We ran PBEsol on δ-WN (space group P-6m2) (+1.5% uniaxial strain along [11-20], other dimensions held) and found that its D(E) averaged from about 0.2 eV below to about 0.2 eV above EF is 0.497 states/eV per atom, its mean Fermi velocity ⟨vF⟩ is 7.178 10⁵ m/s, its E(ε) − E(0) is 4.549 meV atom⁻¹ and its σ_uniaxial (tensile > 0) is 9.959 GPa.

We ran PBE on CoAuCu (space group P3m1, No. 156) (at 10 GPa) and found that its D(E) averaged from about 0.2 eV below to about 0.2 eV above EF is 0.891 states/eV per atom and its largest atomic spin magnetic moment is 1.800 μ_B.

We ran LAK on bcc niobium (at 4 GPa) and found that its D(E) averaged from about 0.2 eV below to about 0.2 eV above EF is 1.485 states/eV per atom and its mean Fermi velocity ⟨vF⟩ is 5.623 10⁵ m/s.

We ran PBE+D3(BJ) on HfVPtSe₆ (space group P3m1, No. 156) (-1% biaxial strain in the (11-20) plane) and found that its D(E) averaged from about 0.2 eV below to about 0.2 eV above EF is 0.324 states/eV per atom, its spin polarization ratio near the Fermi energy is 63.22 %, its largest atomic spin magnetic moment is 1.350 μ_B, its E(ε) − E(0) is 1.275 meV atom⁻¹ and its mean in-plane stress σ∥ (positive = tensile) is -0.905 GPa.

We ran PBE+D3(BJ) on Au₃Bi₂ (space group P3̄m1, No. 164) and found that its D(E) averaged from about 0.2 eV below to about 0.2 eV above EF is 0.495 states/eV per atom.

We ran PBE on Co₃Ag₃Sn₂ (space group Pmm2, No. 25) (+2% biaxial strain in the (100) plane, other dimensions held) and found that its D(E) averaged from about 0.2 eV below to about 0.2 eV above EF is 0.999 states/eV per atom, its spin polarization ratio near the Fermi energy is -67.41 %, its E(ε) − E(0) is 6.701 meV atom⁻¹ and its mean in-plane stress σ∥ (positive = tensile) is 3.264 GPa.

We ran PBE on HfV₂O₆ (space group C2, No. 5) and found that its D(E) averaged from about 0.2 eV below to about 0.2 eV above EF is 0.217 states/eV per atom, its spin polarization ratio near the Fermi energy is 99.86 % and its largest atomic spin magnetic moment is 1.041 μ_B.

We ran PBE+D3(BJ) on Sn₂CGe (space group P4̄m2, No. 115) and found that its D(E) averaged from about 0.2 eV below to about 0.2 eV above EF is 0.133 states/eV per atom, its polycrystalline shear modulus in the Voigt-Reuss-Hill approximation is 40.26 GPa, its polycrystalline Young's modulus (Hill) is 101.2 GPa, its elastic tensor component C11 is 121.3 GPa, its elastic tensor component C12 is 37.05 GPa and its elastic tensor component C13 is 48.54 GPa.

When ZrTi3Si4 (space group Pm) is calculated with PBE, the D(E) averaged from about 0.2 eV below to about 0.2 eV above EF is 0.316 states/eV per atom.

We ran MS2 on InPbSi (space group P6₃/mmc, No. 194) and found that its D(E) averaged from about 0.2 eV below to about 0.2 eV above EF is 0.437 states/eV per atom.

When TiRhPdSn (space group F4̄3m, No. 216) (at 15 GPa) is calculated with PBE+SOC, the D(E) averaged from about 0.2 eV below to about 0.2 eV above EF is 0.824 states/eV per atom and the mean Fermi velocity ⟨vF⟩ is 2.534 10⁵ m/s.

We ran LDA on Ti₄C₃N (space group Pm3̄m, No. 221) (+3% uniaxial strain along [001]) and found that its D(E) averaged from about 0.2 eV below to about 0.2 eV above EF is 0.221 states/eV per atom, its E(ε) − E(0) is 13.51 meV atom⁻¹ and its σ_uniaxial (tensile > 0) is 14.53 GPa.

When NbReS₂Se₂ (space group P6̄m2, No. 187) is calculated with optB88-vdW, the D(E) averaged from about 0.2 eV below to about 0.2 eV above EF is 0.763 states/eV per atom.

When chromium monoboride (CrB) (space group Pnma, No. 62) is calculated with LDA, the D(E) averaged from about 0.2 eV below to about 0.2 eV above EF is 0.800 states/eV per atom.

We ran SCAN on Ru₂RhNiAl₄ (space group R3̄m, No. 166) (-1% uniaxial strain along [0001]) and found that its D(E) averaged from about 0.2 eV below to about 0.2 eV above EF is 0.176 states/eV per atom.

When Li₂AuGe (space group F4̄3m, No. 216) (on the lattice of Li2AuSn) is calculated with PBE+D3(BJ), the D(E) averaged from about 0.2 eV below to about 0.2 eV above EF is 0.282 states/eV per atom and the mean Fermi velocity ⟨vF⟩ is 9.030 10⁵ m/s.